PBE+D3(BJ) gives NbMo3S7Se in P3m1 an average volume per atom of 18 A^3/atom.

r2SCAN+rVV10 predicts that ordered GaTe$_{0.5}$Se$_{0.5}$ in P6$_3$mc, #186 (-1.5% (0001) biaxial strain) has an energy relative to the unstrained structure of 4.264 meV/atom and an average in-plane normal stress (+ tensile, − compressive) of -1.707 GPa.

GGA-PBEsol predicts that Heusler MgNi2In in Fm-3m (+1.5% biaxial strain in the (001) plane, other dimensions held) has a N(E$_F$) of 0.618 states/eV per atom and a mean Fermi velocity ⟨v$_F$⟩ of 5.752 10⁵ m/s.

DFT-LDA predicts that Ir$_2$Cu in I4/mcm, #140 (cell parameters taken from Co$_2$Cu) has a D(E) averaged from about 0.2 eV below to about 0.2 eV above E$_F$ of 1.246 states/eV per atom.

GGA-PBEsol gives ZrVN$_2$ in P4/mmm, #123 (cell parameters taken from ZrNbN$_2$) (remark: doubtful) a total magnetic moment per atom of 0.4 Bohr magnetons per atom.

EAM (force field) gives CoNi$_2$Cu in R3m, #160 a VRH shear modulus G of 74.58 GPa, a Young's modulus E in the Hill approximation of 194.0 GPa, an elastic stiffness c11 of 289.1 GPa, an elastic stiffness c12 of 112.9 GPa, an elastic stiffness c13 of 87.34 GPa and an elastic stiffness c33 of 305.0 GPa.

WC+SOC predicts that a sheet of molybdenum(IV) telluride (under an in-plane biaxial strain of +2.4%) has a calculated minimum direct band gap of 0.786 eV.

GGA-PBEsol predicts that ordered CdS$_{0.5}$Se$_{0.5}$ in P6$_3$mc, #186 (cell parameters taken from Hg$_2$SSe) has a mean nearest-neighbor separation of 2.579 Å and an average distance from the Cd site to its 4 nearest neighbors of 2.607 Å.